Computed values

an isolated pair of neutral O and Ar atoms, lowest electronic state found, spin-unrestricted by scalar-relativistic r2SCAN -> net number of unpaired electrons at 0.1 Å 2, net number of unpaired electrons at 0.125 Å 2, net number of unpaired electrons at 0.15 Å 2, net number of unpaired electrons at 0.2 Å 2, net number of unpaired electrons at 0.25 Å 2, net number of unpaired electrons at 0.3 Å 2
neutral Mg atom interacting with a neutral Cs atom in vacuum, lowest electronic state found, spin-unrestricted by scalar-relativistic PBE0 (remark: unlike r2SCAN's) -> net number of unpaired electrons at 0.9 Å 1
neutral B atom interacting with a neutral Pt atom in vacuum, lowest electronic state found, spin-unrestricted by scalar-relativistic ωB97M-V (remark: unlike r2SCAN's) -> net number of unpaired electrons at 0.2 Å 1, net number of unpaired electrons at 0.25 Å 1
neutral Mn atom interacting with a neutral I atom in vacuum, lowest electronic state found, spin-unrestricted by scalar-relativistic Hartree-Fock (remark: unlike r2SCAN's) -> net number of unpaired electrons at 1 Å 0.00, net number of unpaired electrons at 1.8 Å 6, net number of unpaired electrons at 2 Å 6
neutral Zn atom interacting with a neutral Y atom in vacuum, lowest electronic state found, spin-unrestricted by scalar-relativistic r2SCAN -> net number of unpaired electrons at 0.6 Å 5, net number of unpaired electrons at 0.7 Å 3, net number of unpaired electrons at 0.8 Å 3, net number of unpaired electrons at 0.9 Å 3, net number of unpaired electrons at 1 Å 3, net number of unpaired electrons at 1.1 Å 3
neutral Ne atom interacting with a neutral Zr atom in vacuum, lowest electronic state found, spin-unrestricted by scalar-relativistic LDA (remark: unlike r2SCAN's) -> net number of unpaired electrons at 2.2 Å 2
neutral Mo atom interacting with a neutral Rh atom in vacuum, lowest electronic state found, spin-unrestricted by scalar-relativistic MP2 (remark: unlike r2SCAN's) -> net number of unpaired electrons at 0.45 Å 3
neutral Si atom interacting with a neutral Lu atom in vacuum, lowest electronic state found, spin-unrestricted by scalar-relativistic r2SCAN -> net number of unpaired electrons at 0.6 Å 3, net number of unpaired electrons at 0.7 Å 3, net number of unpaired electrons at 0.8 Å 3, net number of unpaired electrons at 0.9 Å 3, net number of unpaired electrons at 1 Å 1, net number of unpaired electrons at 1.1 Å 1
neutral Al atom interacting with a neutral Y atom in vacuum, lowest electronic state found, spin-unrestricted by scalar-relativistic r2SCAN (remark: spin-contaminated, so the true ground state's may differ) -> net number of unpaired electrons at 2.4 Å 2
neutral Ar atom interacting with a neutral Ti atom in vacuum, lowest electronic state found, spin-unrestricted by scalar-relativistic Hartree-Fock (remark: unlike r2SCAN's) -> net number of unpaired electrons at 2.2 Å 2, net number of unpaired electrons at 2.4 Å 2, net number of unpaired electrons at 2.6 Å 2, net number of unpaired electrons at 2.8 Å 2, net number of unpaired electrons at 3 Å 2
neutral Be atom interacting with a neutral S atom in vacuum, lowest electronic state found, spin-unrestricted by scalar-relativistic r2SCAN -> net number of unpaired electrons at 0.07 Å 2, net number of unpaired electrons at 0.1 Å 2, net number of unpaired electrons at 0.125 Å 2, net number of unpaired electrons at 0.15 Å 2, net number of unpaired electrons at 0.2 Å 0.00, net number of unpaired electrons at 0.25 Å 0.00
an isolated pair of neutral Nb and Cd atoms, lowest electronic state found, spin-unrestricted by scalar-relativistic CCSD(T) (remark: unlike r2SCAN's) -> net number of unpaired electrons at 0.9 Å 5, net number of unpaired electrons at 1.2 Å 5
an isolated pair of neutral V and Lu atoms, lowest electronic state found, spin-unrestricted by scalar-relativistic LDA (remark: unlike r2SCAN's) -> net number of unpaired electrons at 1.3 Å 2, net number of unpaired electrons at 1.4 Å 2, net number of unpaired electrons at 1.5 Å 2, net number of unpaired electrons at 1.6 Å 2
an isolated pair of neutral Ni and Pb atoms, lowest electronic state found, spin-unrestricted by scalar-relativistic r2SCAN -> net number of unpaired electrons at 1.4 Å 2, net number of unpaired electrons at 1.5 Å 2, net number of unpaired electrons at 1.6 Å 0.00, net number of unpaired electrons at 1.8 Å 0.00, net number of unpaired electrons at 2 Å 0.00
neutral Mg atom interacting with a neutral Y atom in vacuum, lowest electronic state found, spin-unrestricted by scalar-relativistic r2SCAN -> net number of unpaired electrons at 0.5 Å 1, net number of unpaired electrons at 0.6 Å 1, net number of unpaired electrons at 0.7 Å 1, net number of unpaired electrons at 0.8 Å 1, net number of unpaired electrons at 0.9 Å 1, net number of unpaired electrons at 1 Å 3
neutral Cr atom interacting with a neutral Bi atom in vacuum, lowest electronic state found, spin-unrestricted by scalar-relativistic r2SCAN (remark: spin-contaminated, so the true ground state's may differ) -> net number of unpaired electrons at 1.1 Å 1, net number of unpaired electrons at 1.2 Å 3, net number of unpaired electrons at 1.8 Å 3, net number of unpaired electrons at 2 Å 3, net number of unpaired electrons at 2.2 Å 3, net number of unpaired electrons at 2.4 Å 3